Simulation summary

With RPBE ΔSCF on r2SCAN+rVV10 geometries, we obtain for a surface Ni atom (bonded to 4 Si, and to S of the adsorbate; 0.2 Å above the adsorbate-free surface's top heavy atom) beside intact adsorbed MeSH on clean NiSi(010) slab (Miller indices referred to the Pnma cell with b shortest) (coverage 0.89 per nm²) (remark: its lab check passed, but had no case like this; the thin slab distorts; the surface is metastable, as it has a lower form; its calibration, in a metal, may not carry over; at best metastable, as a reacted form is lower) a Ni 2p3/2 binding energy (referenced to the Fermi level, calibrated to one measured line) of 853.04 eV.